Simulation summary

Fm-3m KCl(110) on R-3m RbHoSe2(10-14) by r2SCAN+rVV10 → work of separation W_sep 0.327 J/m², shortest film–substrate distance 2.85 Å, interface dipole (ID) -0.630 eV
hexagonal AlN(10-10)/tetragonal ScVO4(110) stack by r2SCAN+rVV10 → work of separation W_sep 2.25 J/m², shortest film–substrate distance 1.74 Å, interface dipole (ID) -0.746 eV
cubic SrTe(100)/cubic PbTe(100) stack by r2SCAN+rVV10 → work of separation W_sep 0.737 J/m², shortest film–substrate distance 3.30 Å, interface dipole (ID) -0.776 eV
tetragonal ZnGeP2(110)/cubic ZnS(110) stack by r2SCAN+rVV10 → work of separation W_sep 1.55 J/m², shortest film–substrate distance 2.29 Å, interface dipole (ID) 0.156 eV
cubic NaBr(100)/2H-AgAlO2(10-10) stack by r2SCAN+rVV10 → work of separation W_sep 0.347 J/m², shortest film–substrate distance 2.68 Å, interface dipole (ID) -0.383 eV
4H-CdBr2(0001) [4H polytype]/trigonal La2O2Se(0001) stack by r2SCAN+rVV10 → work of separation W_sep 0.331 J/m², shortest film–substrate distance 3.42 Å, interface dipole (ID) -0.353 eV
F-43m ZnTe(111)B on P-3m1 Ag2BaS2(0001) by r2SCAN+rVV10 → work of separation W_sep 1.02 J/m², shortest film–substrate distance 2.27 Å, interface dipole (ID) 0.901 eV
P6/mmm TiB2(0001) on Fd-3m ZrMo2(111) by r2SCAN+rVV10 → work of separation W_sep 7.77 J/m², shortest film–substrate distance 2.36 Å, ΔΦ (TiB2 relative to ZrMo2) 2.71 eV